First-principles data

Task: estimate the r²SCAN+U result for Ge$_{4}$MgO$_{12}$V$_{2}$ (space group P1, No. 1).
Answer: net spin moment 0.0 μB per atom

Q: What does r²SCAN+U give for Fe$_{8}$O$_{9}$ (space group P$\bar{1}$, No. 2)?
A: The net spin moment is 0.0 μB per atom.

Task: estimate the r²SCAN+rVV10 result for K$_{2}$MgPu$_{2}$Se$_{6}$ (space group C2/m, No. 12).
Answer: net spin moment 0.7 μB per atom

Q: What does r2SCAN give for ScSn$_{2}$Y$_{2}$ (space group P4/mbm, No. 127)?
A: The net spin moment is 0.1 μB per atom.

Task: estimate the r2SCAN result for BaO$_{8}$PuV$_{2}$ (space group C2/m, No. 12).
Answer: net spin moment 0.3 μB per atom

Q: What does r²SCAN+U+rVV10 give for Ag$_{2}$Cl$_{8}$KMo (space group P$\bar{1}$, No. 2)?
A: The net spin moment is 0.1 μB per atom.

Task: estimate the r2SCAN result for CsO$_{12}$P$_{4}$Pd (space group P2$_{1}$, No. 4).
Answer: net spin moment 0.1 μB per atom

Task: estimate the r²SCAN+U result for cubic Rb₃CeF₆ (space group Fm3̄m).
Answer: net spin moment 0.1 μB per atom

Q: What does r²SCAN+rVV10 give for Ca$_{2}$InLaN (space group P4/mmm, No. 123)?
A: The net spin moment is 0.1 μB per atom.

Q: What does r²SCAN+U give for Rb4Mg3MnF12 (space group Im-3m)?
A: The net spin moment is 0.2 μB per atom.

Task: estimate the r2SCAN result for AlSbY$_{4}$ (space group F$\bar{4}$3m, No. 216).
Answer: net spin moment 0.1 μB per atom

Q: What does r2SCAN give for CoFeRh$_{4}$S$_{8}$ (space group F$\bar{4}$3m, No. 216)?
A: The net spin moment is 0.1 μB per atom.

Task: estimate the r2SCAN result for Fe$_{8}$Si (space group I4/mmm, No. 139).
Answer: net spin moment 2.3 μB per atom

Q: What does r2SCAN give for B$_{2}$FeNb (space group Pnma, No. 62)?
A: The net spin moment is 0.0 μB per atom.

Task: estimate the r²SCAN+rVV10 result for TcPoF6 (space group C2/m).
Answer: net spin moment 0.0 μB per atom

Q: What does r2SCAN give for F$_{6}$Fr$_{2}$RbRu (space group Fm$\bar{3}$m, No. 225)?
A: The net spin moment is 0.1 μB per atom.

Q: What does r²SCAN+U+rVV10 give for NaMgMnBr5 (space group C2/c)?
A: The net spin moment is 0.0 μB per atom.

Task: estimate the r2SCAN result for CoFeHf$_{6}$ (space group Amm2, No. 38).
Answer: net spin moment 0.0 μB per atom

Q: What does r²SCAN+U+rVV10 give for (NH$_{4}$)$_{2}$Cu$_{2}$P$_{6}$O$_{18}$·8H$_{2}$O (space group P$\bar{1}$, No. 2)?
A: The net spin moment is 0.0 μB per atom.

Task: estimate the r²SCAN+U result for F$_{8}$FrNp$_{2}$ (space group C2/m, No. 12).
Answer: net spin moment 0.6 μB per atom

Task: estimate the r²SCAN+U+rVV10 result for CsSrMn2Br8 (space group P-3).
Answer: net spin moment 0.8 μB per atom

Task: estimate the r2SCAN result for Ag$_{2}$Cl$_{6}$CuNa (space group P1, No. 1).
Answer: net spin moment 0.0 μB per atom

Q: What does r2SCAN give for CaLaSr (space group P4/nmm, No. 129)?
A: The net spin moment is 0.0 μB per atom.

Task: estimate the r2SCAN result for Ag$_{3}$F$_{10}$Fr$_{4}$ (space group I4/mmm, No. 139).
Answer: net spin moment 0.1 μB per atom